First-principles data

HfGe2 (P6222), (10-13)-oriented surface; r2SCAN (remark: perhaps lowered by a distortion); E_surf: 1.45 J m-2
In3GaP4 (I-42m), (101)-oriented surface; r2SCAN; E_surf: 0.98 J m-2
Cu2InS3 (Fdd2), (111)-oriented surface; r2SCAN; E_surf: 0.52 J m-2
SrLaEuNbO6 (P-1), (112)-oriented surface; r2SCAN (remark: perhaps lowered by a distortion); E_surf: 0.85 J m-2
Tc8Co (I4/mmm), (301)-oriented surface; r2SCAN; E_surf: 2.42 J m-2
Sc7Al3 (Immm), (012)-oriented surface; PBEsol; E_surf: 1.45 J m-2
Ti2C (Fd-3m), (100) surface; r2SCAN+rVV10; E_surf: 2.29 J m-2
CaZr2Ir2 (I4/mmm), (105)-oriented surface; r2SCAN; E_surf: 1.49 J m-2
SrTe2 (I4/mcm), (112)-oriented surface; r2SCAN; E_surf: 0.40 J m-2
Gd3Si2O8Br (Ima2), (100)-oriented surface; r2SCAN; E_surf: 0.87 J m-2
NbW2Mo8 (C2/m), (100)-oriented surface; r2SCAN; E_surf: 3.43 J m-2
Tm5Rh4Ge10 (P4/mbm), (110)-oriented surface; r2SCAN; E_surf: 1.30 J m-2
KCo4Sb12 (Im-3), (100) surface, no spin; PBEsol; E_surf: 0.82 J m-2
ThCo2Ge2 (I4/mmm), (103)-oriented surface; r2SCAN; E_surf: 1.34 J m-2
ZnAlPS (Pmm2), (100)-oriented surface; r2SCAN+rVV10; E_surf: 0.86 J m-2
Y3Co3Ga8 (Immm), (012)-oriented surface; r2SCAN; E_surf: 1.40 J m-2
InSe (I4/mmm), (103)-oriented surface; r2SCAN+rVV10; E_surf: 0.48 J m-2
Pr2Dy3Si4 (P21/c), (30-2) surface; r2SCAN; E_surf: 1.22 J m-2
TiW2Ge6 (C222), (100)-oriented surface; r2SCAN; E_surf: 1.30 J m-2
Ge8Se7S (P-1), (001)-oriented surface; r2SCAN+rVV10; E_surf: 0.25 J m-2
PrMn2Si2 (I4/mmm), (103) surface; r2SCAN; E_surf: 1.22 J m-2
Ba2ThO4 (Pbam), (010) surface; r2SCAN; E_surf: 0.74 J m-2
NaCaBi (P-62m), (21-31) surface; r2SCAN (remark: may be polar); E_surf: 0.58 J m-2
LaAg10Al2 (Fmmm), (021)-oriented surface; r2SCAN; E_surf: 1.02 J m-2